Calculated properties

| crystal | case | method | remark | result |
|---|---|---|---|---|
| bare Ru(0001) surface | reaction tBuCOOH → O2CtBu* + H* (by O-H scission; tBuCOOH = pivalic acid), in-plane cell area 1.01 nm², pressure of the gas 10 Pa | transition-state theory on rev-vdW-DF2//r2SCAN+rVV10 | this method missed its lab check on sticking probabilities | Arrhenius activation energy Ea with the adsorbed state as initial state, T = 250 °C 0.24 eV; log10 of the first-order rate constant for reaction of the adsorbed species, in s⁻¹, at 250 °C 10.6; log10 kr (reverse reaction, kr in s⁻¹) at 250 °C 0.4; log10 of the reactive sticking probability at 250 °C 0.0 |
| CHC(CH)N on Si-terminated CoSi2(111) with 16.1 preadsorbed Si atoms per nm² | A = 1.12 nm² | rev-vdW-DF2 | - | shortest C–Si bond length between adsorbate and surface 1.85 Å; shortest N–Si bond length between adsorbate and surface 1.72 Å; d_C–H of the adsorbed species 1.09 Å; longest intra-adsorbate C-C bond length 1.42 Å; d_C–N of the adsorbed species 1.43 Å |
| otherwise H-covered Si(001)-2×1, with its top three layers of Ge | reaction Cl* + H* → HCl(g) (recombinative desorption) at the two atoms of one dimer (Ge-Cl and Ge-H), surface supercell of 2.36 nm² | rev-vdW-DF2//r2SCAN+rVV10 | r2SCAN+rVV10 missed its lab check on barriers | forward activation energy 1.51 eV; reverse barrier from the adsorbed products 0.07 eV; overall barrier height, largest energy difference between any state and a later, higher one, counting desorption 1.70 eV |
| amorphous Ga-Zn oxide (Ga:Zn = 5:1) | Ga atom (neighbours O at 1.88, 1.91, 2.04 and 2.07 Å; H at 1.59 Å; nearest metal Ga at 2.90 Å; 1.58 Å from the defect) at an O vacancy holding one H (charge -1; as H on metal; the missing O was bonded to 3 Ga; nearest metals Ga at 1.5 Å, Ga at 1.7 Å, Ga at 1.9 Å, Ga at 3.3 Å and Ga at 3.5 Å) | LAK on r2SCAN geometries | such values missed their lab check; a learned potential made the glass; metals trap two of the electrons, and in HSE06 such forms are almost never as stable as charge +1 | C_Q(⁷¹Ga) -23.3 MHz; quadrupolar asymmetry 0.69 |
| bulk GaN (P63mc) in which silicon occupies 6.25% of the gallium positions (impurity density 2.7×10²¹ cm⁻³) | periodic charge-neutral doping, pristine r2SCAN lattice constants, SOC not included | LAK on r2SCAN geometries | not checked against measurements | ΔE on doping of the lowest split VBM level -0.727 eV; Bloch spectral weight of the lowest level of the split VBM 7 %; change in energy with doping of the next-to-lowest level arising from valence band edge splitting -0.073 eV; spectral weight of the second-lowest sublevel of the split valence band edge 83 % |
| a-InGaZnO (In:Ga:Zn = 3:1:2) | Zn atom (bonded to 5 O; 3.30 Å from the defect) at interstitial H (charge -1; as H on metal; nearest metals Ga at 1.6 Å, In at 2.2 Å, Zn at 3.2 Å, Zn at 3.3 Å and Zn at 3.3 Å) | r2SCAN meta-GGA | not checked against measurements; a learned potential made the glass; usually not the lowest form at this charge; without the cell's charged background, about 0.2 eV higher per unit of positive charge; with the core hole its sign may differ | initial-state Zn 1s core-level shift (CLS) from the mean Zn binding energy in the defect-free film -0.15 eV; initial-state chemical shift of the Zn 1s XPS binding energy from the same atom's defect-free value -0.08 eV |
| pyridine adsorbed on bare hexagonal La2O3(0001) | coverage 0.83 per nm², intact | r2SCAN+rVV10 | - | sum of the net atomic Bader charges over the adsorbate 0.01 e; vacuum energy level shift on adsorption -0.46 eV |
| a 4-atom Cu cluster on bare wurtzite ZnO(10-10) | lowest form found, unreacted with the surface | r2SCAN+rVV10 | this method missed its lab check; the flat form isn't level | −E_form per atom of the adsorbed cluster, relative to isolated adatoms (positive = stable) 0.80 eV; energy cost of splitting off one atom as an isolated adatom 1.07 eV; ΔE per atom relative to bulk metal 1.23 eV; cluster binding energy per atom with respect to atoms in vacuum (> 0 if bound) 2.91 eV; dissociation energy into adsorbed 2-atom and 2-atom clusters 0.95 eV |